We ran WC on a (0001)-oriented surface of Au1 Bi8 Ni3 (R3̄, rhombohedral) (t_film = 7.5 Å) (remark: doubtful: it includes the strain energy of another functional's geometry) and found that its surface energy is 0.90 J/m2.
When a (001)-oriented surface of B1 N1 Ti2 (Cmcm, orthorhombic) (t_film = 9.0 Å) is calculated with hybrid DFT (HSE06) (remark: doubtful: it includes the strain energy of another functional's geometry), the surface energy is 2.99 J/m2.
When a (112̄0)-oriented surface of Ba2 I1 P1 (R3̄m, rhombohedral) (t_film = 11.7 Å) is calculated with DFT (PBEsol), the surface energy is 0.56 J/m2.
We ran PET-OMAD-S (machine-learned potential) on a (010)-oriented surface of Ir3 Mg2 Zr1 (Cmmm, orthorhombic) (t_film = 20.1 Å) and found that its surface energy is 2.23 J/m2.
When a (112̄0)-oriented surface of Ag1 Co3 Ir2 (P3m1, trigonal) (t_film = 6.6 Å) is calculated with hybrid DFT (HSE06) (remark: doubtful: it includes the strain energy of another functional's geometry), the surface energy is 1.89 J/m2.
When a (010)-oriented surface of Ba3 Ge2 In4 (C2/m, monoclinic) (t_film = 4.8 Å) is calculated with HISS (remark: doubtful: it includes the strain energy of another functional's geometry), the surface energy is 0.66 J/m2.
When a (001)-oriented surface of Nb1 O3 Sr1 (Pnma, orthorhombic) (t_film = 8.5 Å) is calculated with r2SCAN+D3(BJ)-ATM, the surface energy is 1.60 J/m2.
We ran DFT (PBEsol) on a (110)-oriented surface of Cu1 Fe2 Hf3 (P4/mmm, tetragonal) (t_film = 6.6 Å) and found that its surface energy is 2.13 J/m2.
When a (100)-oriented surface of Au1 Mn1 O3 (P2₁/m, monoclinic) (t_film = 17.8 Å) is calculated with DFT (PBEsol) (remark: not the ground state), the surface energy is 0.87 J/m2.
When the (0001) surface of Nb2W5 (R-3m) (6.4 Å film) is calculated with DFT (PBEsol), the surface energy is 3.85 J/m2.
We ran BEEF-vdW on a (100)-oriented surface of Ba1 Pt2 Zn2 (I4/mmm, tetragonal) (t_film = 10.8 Å) (remark: doubtful: it includes the strain energy of another functional's geometry) and found that its surface energy is 0.86 J/m2.
We ran PET-MAD-S 1.6 (machine-learned potential) on the (110) surface of BaZnP (C2/m) (11.7 Å film) and found that its surface energy is 0.84 J/m2.
We ran hybrid DFT (HSE06) on the (11-20) surface of Nb4InC2Bi (P-6m2) (8.1 Å film) (remark: doubtful: it includes the strain energy of another functional's geometry) and found that its surface energy is 1.95 J/m2.
We ran vdW-DF3-opt1 on a (110)-oriented surface of La3 N1 P1 Sb1 (P2₁/m, monoclinic) (t_film = 11.5 Å) (remark: doubtful: it includes the strain energy of another functional's geometry) and found that its surface energy is 0.89 J/m2.
We ran DFT (PBEsol) on a (001)-oriented surface of Ba4 Ga1 (I4/m, tetragonal) (t_film = 12.5 Å) and found that its surface energy is 0.54 J/m2.
When a (110)-oriented surface of Nb1 Ti1 (P4/mmm, tetragonal) (t_film = 14.5 Å) is calculated with SOGGA, the surface energy is 2.30 J/m2.
When the (100) surface of IrAsTe (Pmn21) (5.9 Å film) is calculated with PET-OMat-S+D3(BJ) (machine-learned potential), the surface energy is 1.65 J/m2.
When the (100) surface of UPS (P4/nmm) (14.8 Å film) is calculated with DFT (PBEsol), the surface energy is 1.45 J/m2.
We ran HSE03 on the (110) surface of Ti2WRh (P4/mmm) (4.4 Å film) (remark: doubtful: it includes the strain energy of another functional's geometry) and found that its surface energy is 2.54 J/m2.
When a (112̄0)-oriented surface of O6 Sb1 Sr2 Y1 (R3̄, rhombohedral) (t_film = 11.7 Å) is calculated with r2SCAN+D3(BJ)-ATM, the surface energy is 1.45 J/m2.
We ran r2SCAN+SOC on a (100)-oriented surface of Cu1 Hf1 Pd2 (Pmmn, orthorhombic) (t_film = 9.1 Å) (remark: doubtful: it includes the strain energy of another functional's geometry) and found that its surface energy is 1.74 J/m2.
We ran DFT (PBEsol) on the (11-20) surface of GaAl3N2P2 (P3m1) (7.0 Å film) and found that its surface energy is 0.57 J/m2.
We ran MACE-MPA-0 (machine-learned potential) on the (11-20) surface of Ta3AsP2 (P-6m2) (9.9 Å film) and found that its surface energy is 1.89 J/m2.
We ran DFT (PBEsol) on a (112̄0)-oriented surface of Au2 Ca1 Sr1 Zn2 (P3̄m1, trigonal) (t_film = 6.8 Å) and found that its surface energy is 0.93 J/m2.
We ran r2SCAN+D4 on the (100) surface of MgAgCu2 (I-4m2) (7.7 Å film) and found that its surface energy is 1.37 J/m2.
We ran DFT (PBEsol) on a (100)-oriented surface of Ag1 Ge3 Sr1 (I4mm, tetragonal) (t_film = 6.8 Å) and found that its surface energy is 0.68 J/m2.
We ran r2SCAN+rVV10 on a (100)-oriented surface of Ba1 La1 Ni1 O6 Ru1 (I4̄, tetragonal) (t_film = 11.1 Å) and found that its surface energy is 1.45 J/m2.
When the (010) surface of CoTi2S4 (C2/m) (5.0 Å film) is calculated with MACE-MPA-0 (machine-learned potential), the surface energy is 0.80 J/m2.
When the (100) surface of WTi3C4 (I4/mmm) (6.4 Å film) is calculated with r2SCAN+SOC (remark: doubtful: it includes the strain energy of another functional's geometry), the surface energy is 1.60 J/m2.
When a (110)-oriented surface of Ag1 Pt5 (P4/mmm, tetragonal) (t_film = 9.8 Å) is calculated with hybrid DFT (HSE06) (remark: doubtful: it includes the strain energy of another functional's geometry), the surface energy is 1.77 J/m2.
When a (100)-oriented surface of Ga1 I4 Na3 (I4/mmm, tetragonal) (t_film = 12.8 Å) is calculated with hybrid DFT (HSE06), the surface energy is 0.09 J/m2.
We ran r2SCAN+SOC on a (110)-oriented surface of Br6 Cs2 Ta1 (Fm3̄m, cubic) (t_film = 3.8 Å) (remark: doubtful: it includes the strain energy of another functional's geometry) and found that its surface energy is 0.13 J/m2.